Crystal & Symmetry & Method & Result \\
\hline
KTiO3 & C2/m & MACE-MPA-0 (machine-learned potential) & cell volume per atom 13 Å³/atom \\
RuCs$_2$I$_6$ & Fm-3m, #225 & HSE12s & maximum local spin moment 1.767 μ_B \\